First-principles data

Compound	Space group	Theory	Shear modulus [GPa]	Young's modulus [GPa]
Ti<sub>2</sub>Sc<sub>3</sub>Si<sub>3</sub>	No. 193	DFT-r2SCAN	85	199